compound; space group; theory; ⟨d⟩ from the Na site to its 11 NNs [Å]
Na2ThBr2I4; C2/m; r²SCAN; 4.062